Calculated properties

crystal; symmetry; system; method; remark; result
Cs2Hg3Zr2S8; P-1; -; r2SCAN+rVV10; -; atomic volume 28.8 A^3/atom
monoclinic Al₂Ga₂P₃Sb; C2; -; HSE; -; lowest optical phonon frequency at Γ (imaginary shown as negative) 97.01 cm^-1
tetragonal BiTi₂Zr₂Sb; I4mm; -; HSE; -; calculated band-gap energy 0.00 eV
monoclinic Zr₂N₂O; C2/m; -; BEEF-vdW; -; atomic volume 15.1 A^3/atom
BNbO4; F-43m; -; HSE; -; lowest optical phonon frequency at Γ (imaginary shown as negative) 45.00 cm^-1
monoclinic NbLa₂KO₆; C2/m; -1% biaxial strain in the (001) plane; PET-MAD-S 1.6 (machine-learned potential); -; "energy relative to the unstrained structure 1.939 meV/atom; mean biaxial stress (tension positive) -1.989 GPa"
tetragonal Zr₃Lu; P4/mmm; -; PET-OMat-S (machine-learned potential); -; compression modulus 68 GPa
SbP5; Cm; -; r2SCAN0; -; calculated Eg (direct) 1.557 eV
Ba2HgIn; Fm-3m; -; GGA-PBEsol; without LO-TO splitting; highest phonon wavenumber at q = 0 (without LO–TO splitting) 89 cm^-1
LuYPd4Al2; P-6m2; -; PET-OMat-S (machine-learned potential); without LO-TO splitting; highest phonon wavenumber at q = 0 (without LO–TO splitting) 281 cm^-1
monoclinic Mg₄GeTe₃S₂; Cm; on the lattice of Mg4GeSe3S2; HSE12s; -; calculated Eg (direct) 0.910 eV
CaNiAsN; P4/nmm; -; GGA-PBEsol; without LO-TO splitting; highest phonon wavenumber at q = 0 (without LO–TO splitting) 780 cm^-1
cubic CdPd₇; Fm3̄m; -; HISS; -; calculated band-gap energy 0.00 eV
Cd2Ge2AsP3; C2; -1% uniaxial strain along [100]; vdW-DF-cx; -; atomic volume 23.3 A^3/atom
1T-TiS₂; -; +2.25% shear strain between [11-20] and [1-100]; GFN1-xTB (tight binding); -; lowest optical phonon frequency at Γ (imaginary shown as negative) 219.6 cm^-1
rhombohedral LuHI; R3̄m; -; r2SCAN+D3(BJ); -; calculated band-gap energy 0.00 eV
tetragonal ZrHf₄; I4/m; -; HISS; -; calculated band-gap energy 0.00 eV
Mo2TiS5Se; Cm; -; r2SCAN+rVV10; -; formation enthalpy -1.06 eV per atom
cubic SnCoMn₂; F4̄3m; -1% biaxial strain in the (111) plane; MS-PBEl; -; "DOS within ~0.2 eV of EF 0.682 states/eV per atom; avg. Fermi velocity vF 3.263 10⁵ m/s; energy relative to the unstrained structure 2.429 meV/atom; mean biaxial stress (tension positive) -2.108 GPa"
TlNO3; R3m; -; r²SCAN; "doubtful: it relaxed to a cell whose proportions differ from the given one's by over 8%; without LO-TO splitting"; highest phonon wavenumber at q = 0 (without LO–TO splitting) 1354 cm^-1
hexagonal PdKCsSi₂; P6̄m2; -; GGA-PBEsol; -; calculated Eg (direct) 0.483 eV
orthorhombic Cu₃Nb₂; Immm; -; r²SCAN; without LO-TO splitting; highest phonon wavenumber at q = 0 (without LO–TO splitting) 230 cm^-1
tetragonal AgRhMg₄; P4/mmm; -; r²SCAN; -; "unit-cell edge length a 3.263 Å; lattice parameter c 10.13 Å; mass per unit volume 4.744 g cm⁻³; average nearest-neighbor distance ⟨dNN⟩ 2.761 Å; shortest Rh–neighbor distance in the first coordination shell 2.693 Å; distance from rhodium to the furthest atom in its first coordination sphere 2.693 Å"
tetragonal GaNiTi; I4mm; -; r²SCAN; without LO-TO splitting; highest phonon wavenumber at q = 0 (without LO–TO splitting) 265 cm^-1